DFT results

According to r2SCAN+rVV10//rev-vdW-DF2, the formation of Ni(CH$_2$CHCH$_2$)(CH$_2$CHCH)* and H* from Ni(CH$_2$CHCH$_2$)$_2$* on the Al/Ni-terminated NiAl(110) slab at an initial coverage of 22.4 Ni* per nm² (0.94 nm² cell) (remark: the same calculation in rev-vdW-DF2 missed its lab check on clean surfaces' barriers; the surface itself rearranges; may include the slab's own magnetism; the layer rearranges into a higher form than its reference, and a lower one may exist; an adsorbed state may be short-lived) has an activation barrier relative to the adsorbed reactant of 0.99 eV.
At the rev-vdW-DF2 level, the reaction Ni(Me-amd)2* → Ni(CH3NC(CH3)NCH2)(Me-amd)* + H* on Ni/Si-terminated NiSi(111) precovered with 2.6 N(CH3)2 per nm² (1.54 nm² cell, Me-amd: N,N'-dimethylacetamidinate) (remark: this method missed its lab check on clean surfaces' barriers; the surface itself rearranges; a bond is so stretched that an adsorbate may be little more than its pieces; the layer rearranges into a higher form than its reference, and a lower one may exist; only an estimate, as no saddle converged) shows an activation barrier relative to the adsorbed reactant of 1.33 eV.
According to r2SCAN+rVV10//rev-vdW-DF2, bond cleavage in MoBr$_4$* forming MoBr$_3$* + Br* on Si-terminated tetragonal MoSi$_2$(112) after preadsorption of 6.5 Br atoms nm⁻² (1.24 nm² cell) (remark: the same calculation in rev-vdW-DF2 missed its lab check on clean surfaces' barriers; the surface itself rearranges; the layer has a lower arrangement that the search missed; the saddle has no imaginary mode on a rigid slab; the layer rearranges into a higher form than its reference, and a lower one may exist; getting through the layer probably has a higher barrier) has an activation barrier relative to the adsorbed reactant of 2.02 eV.
At the RPBE//rev-vdW-DF2 level, *(CH$_3$)$_3$CNH$_2$ → *CH$_3$C(CH$_2$)(CH$_3$)NH$_2$ + *H on Rh(111) predosed with fluorine to 9.9 atoms nm⁻² (1.01 nm² cell) shows an activation barrier relative to the adsorbed reactant of 1.02 eV and a TS energy shift, covered minus clean surface, gas-referenced of -0.47 eV.
At the optB88-vdW//rev-vdW-DF2 level, the reaction Ru(tmm)(CO)3* → Ru(CO)3* + tmm* on Al-terminated RuAl(100) precovered with 6.2 CH3 per nm² (1.61 nm² cell, tmm: trimethylenemethane) (remark: the same calculation in rev-vdW-DF2 missed its lab check on clean surfaces' barriers; a lower path may have been missed; DFT didn't follow the whole path; the saddle is mainly another motion than the bond's breaking) shows an activation barrier relative to the adsorbed reactant of 1.52 eV and an E$_{TS}$ relative to the gas-phase reactant of 0.69 eV.
According to RPBE//rev-vdW-DF2, the bond-breaking step CHOH* → CH* + OH* on C54-TiSi$_2$(131) (a < b < c) terminated in Si/Ti has an activation barrier relative to the adsorbed reactant of 0.18 eV.
At the optB88-vdW//rev-vdW-DF2 level, the reaction Ru(cod)(CO)3* → Ru(cod)(CO)2* + CO* on Ru(0001) precovered with 10.1 H per nm² (1.59 nm² cell, cod: 1,5-cyclooctadiene) (remark: the same calculation in rev-vdW-DF2 missed its lab check on clean surfaces' barriers; a bond is so stretched that an adsorbate may be little more than its pieces; a ligand is bound by another atom than usual; the search may have missed a lower arrangement of the layer) shows an activation barrier relative to the adsorbed reactant of 0.03 eV.
At the rev-vdW-DF2 level, the reaction Al(MeCp)Cl* → Al(MeCp)* + Cl* on Al-terminated D023-ZrAl3(110) (remark: this method missed its lab check) shows an activation barrier relative to the adsorbed reactant of 0.16 eV.
At the optB88-vdW//rev-vdW-DF2 level, cyclo[CH$_2$CH$_2$CHCHCH$_2$CHCHCH]* + * → cyclo[CCH$_2$CH$_2$CHCHCHCH$_2$CH]* + H* over Ir(100) (remark: the same calculation in rev-vdW-DF2 missed its lab check) shows an activation barrier relative to the adsorbed reactant of 0.70 eV.
According to r2SCAN+rVV10//rev-vdW-DF2, the dissociation H$_2$O* → OH* + H* on the Mo(110) surface precovered with 1.1 toluene molecules per nm² (1.75 nm² cell) (remark: the same calculation in rev-vdW-DF2 missed its lab check on clean surfaces' barriers) has an activation barrier relative to the adsorbed reactant of 0.38 eV and an activation energy of the reverse reaction from the separately adsorbed products of 1.98 eV.
According to RPBE//rev-vdW-DF2, the reaction SiH3CH3* → CH3* + SiH3* on Si-terminated PtSi(011) (axes b < a < c) precovered with 6.3 Cl per nm² (1.58 nm² cell) (remark: the surface itself rearranges; only an estimate, as no saddle converged; the reactant is unbound in this method, so this means little) has an activation barrier relative to the adsorbed reactant of 2.98 eV.
According to rev-vdW-DF2, H transfer to the surface (SiH$_3$N(CH$_3$)$_2$* → SiH$_2$N(CH$_3$)$_2$* + H*) on the Si-terminated TaSi$_2$(10$\bar{1}$2) slab with a preadsorbed Cl layer of 7.9 atoms nm⁻² (1.53 nm² cell) (remark: this method missed its lab check on clean surfaces' barriers; the surface itself rearranges; the layer rearranges into a higher form than its reference, and a lower one may exist; an adsorbed state may be short-lived; it may split as it lands; the layer has a lower arrangement that the search missed; may include a further rebuilding of the surface) has an activation barrier relative to the adsorbed reactant of 0.12 eV.
At the RPBE//rev-vdW-DF2 level, adsorbed C$_2$H$_6$ → adsorbed C$_2$H$_5$ + adsorbed H on θ-CuAl$_2$(101) with Al/Cu termination (remark: the reactant is unbound in this method, so this means little) shows an activation barrier relative to the adsorbed reactant of 1.82 eV.
According to RPBE//rev-vdW-DF2, the reaction CH3CHCH2* → CH3CHCH* + H* on Si-terminated CoSi2(111) precovered with 16.1 Si per nm² (1.12 nm² cell) (remark: the barrier may be too high, as the path starts above the reactants' lowest state) has an activation barrier relative to the adsorbed reactant of 1.52 eV, an activation energy of the reverse reaction from the separately adsorbed products of 1.39 eV, an E$_{TS}$ relative to the gas-phase reactant of 1.03 eV and a TS energy shift, covered minus clean surface, gas-referenced of 0.13 eV.
At the rev-vdW-DF2 level, the reaction Si3H8* → SiH3SiHSiH3* + H* on Ru/Si-terminated CsCl-type RuSi(110) precovered with 6.2 CO per nm² (0.97 nm² cell) (remark: this method missed its lab check on clean surfaces' barriers; it may split as it lands; the barrier may be too high, as the path starts above the reactants' lowest state) shows an activation barrier relative to the adsorbed reactant of 0.84 eV.